Computed values

α-cristobalite SiO2(101) surface with 4.9 single silanol groups per nm², band of the symmetric O-H stretch of hydrogen-bonded OH2 bonded to La (one mode per cell) at the reacting site before the step La-O-H* + HfCl4 → La-O-HfCl3* + HCl (earlier: LaCp3 binds at O-H and loses Cp as CpH, then H2O replaces the grafted group's Cp with OH, releasing CpH (twice)), supercell cross-section 1.6 nm²; rev-vdW-DF2 (remark: other bonds also changed, which the equation doesn't show); mean bond distance of the stretching bonds 0.984 angstrom
an extra Au atom in amorphous HfO2, charge +1, Fermi level at mid-gap, mean over cells' lowest sites; r²SCAN (remark: not checked against measurements; a learned potential made the glass); solution energy referenced to bulk Au 2.05 eV; dissolution energy with respect to a free Au atom -1.38 eV
InP(001) 2×2 surface under H coverage, reaction In(CH3)3(g) + H* → In(CH3)2* + CH4(g) (exchange with a surface group; the molecule's C atom bonds to the surface group's H atom, and the rest of the molecule stays on the surface) at a surface P atom, a single H on every dimer, surface cell of 1.39 nm²; ωB97M-V//r2SCAN+rVV10 (remark: not checked against measurements); barrier height referenced to the adsorbed state 1.17 eV; saddle-point energy relative to the separated reactants 0.13 eV; backward barrier from the adsorbed products 1.96 eV
low-density amorphous InGaZnO4 (5.24 g/cm³), Zn atom (neighbours O at 1.96, 1.98 and 2.03 Å; H at 1.65 Å; nearest metal In at 3.13 Å; 1.65 Å from the defect) at an O vacancy holding one H (charge -1; as H on metal; the missing O was bonded to 2 In and 1 Zn; nearest metals In at 1.5 Å, In at 1.8 Å, Zn at 2.1 Å, Ga at 3.3 Å and Zn at 3.5 Å); LAK ΔSCF on r2SCAN geometries (remark: not checked against measurements; a learned potential made the glass; it may ionize in a larger cell; metals trap two of the electrons, and in HSE06 such forms are almost never as stable as charge +1; without the cell's charged background, about 0.2 eV higher per unit of positive charge); zinc 2p core-level binding energy minus its mean value in the film without defects -0.27 eV
SiO2 on Si3N4, N atom (bonded to 3 Si at 1.66 to 1.84 Å; 2.8 Å from the defect's centre; 0.9 Å into the amorphous Si3N4 from the interface) at an O vacancy (charge -2; 0.4 Å into the amorphous SiO2 from the interface) in a stack; HSE (remark: one small model of the interface; the carrier is trapped on other atoms nearby); IAO partial charge on N in the ground state -1.13 e
monoclinic HfO2 (space group P21/c), F on O's site next to Lu on Hf's site, charge +1, spin 1/2, on the O site with 3 Hf at a mean 2.08 Å, about C1 symmetry, nucleus: Hf with 7 O at 2.04 to 2.26 Å, 3.51 Å from the atom with the most spin; r2SCAN on HSE06 geometries; spin density integrated over the atom's Voronoi cell -0.004 electrons
bond scission SiH2Cl2* → SiH2Cl* + Cl* on Ru/Si-terminated CsCl-structure RuSi(110) bearing 16.5 Ru per nm², cell cross-section 0.97 nm^2; rev-vdW-DF2 (remark: this method missed its lab check on clean surfaces' barriers; the surface itself rearranges; the program warned about an electronic state; an adsorbed state may be short-lived; a lower path, on which other bonds change too, may exist; the path may rise further; only an estimate, as no saddle converged); transition-state energy relative to the separately adsorbed products 2.69 eV
reaction 1/2 [RhCl(CO)2]2(g) + 1/4 N2H4(g) → Rh(s) + 2 CO(g) + 1/4 N2(g) + HCl(g); optB88-vdW//rev-vdW-DF2 (remark: this method missed its lab check, putting depositions too far uphill); reaction free energy at 200 °C with each gas at 1 bar -0.28 eV
clean Si0.5Ge0.5(100)-p(2×2) with buckled dimers, Ru atom (bonded to H and 6 C, and to 2 Si and Ge of the surface) of intact adsorbed Ru(EtCp)2, adsorption density 0.82 nm⁻²; PBEsol ΔSCF on r2SCAN+rVV10 geometries (remark: not checked against measurements; one random arrangement of the alloy; partly dissociated, with a bond stretched by over 18%; less sure for a transition metal in a compound); core-level Ru 3d5/2 binding-energy shift (relative to Ru bonded to 10 C in gaseous Ru(EtCp)2) -0.24 eV
the reaction AlH(CH3)2* → AlH(CH3)* + CH3* on Al-terminated θ-CuAl2(001) precovered with 6.8 I per nm², 1.46 nm² cell; rev-vdW-DF2 (remark: the surface itself rearranges); dTS(Al-C), breaking bond 2.79 angstrom; rigid-slab imaginary frequency at the first-order saddle point, given as a positive number 81 cm⁻¹; zero-point energy correction to the forward activation energy -0.01 eV
Nb_Al in CoAl(110) (Al/Co-terminated, site depth 2.1 Å); BEEF-vdW on rescaled rev-vdW-DF2 geometries (remark: the same calculation in rev-vdW-DF2 missed its lab check on pure metals); substitution energy E_sub (Nb on the Al site, elemental solid reference states) 0.57 eV; impurity segregation energy, E(this site) − E(same site type 4.1 Å deep) -0.42 eV
gas-phase protolysis MoCp2Cl2 + CH3OH → Mo(CH3O)Cp2Cl + HCl; transition-state theory with Eckart tunneling on PBE0-D3(BJ)//ωB97X-D3(BJ) (remark: the same calculation in ωB97M-V missed its lab check on rates); log10 k_HPL at 100 °C (k in cm³/molecule/s) -28.7; log10 k_HPL at 200 °C (k in cm³/molecule/s) -25.8; log10 k_HPL at 300 °C (k in cm³/molecule/s) -23.9; log10 k_HPL at 400 °C (k in cm³/molecule/s) -22.5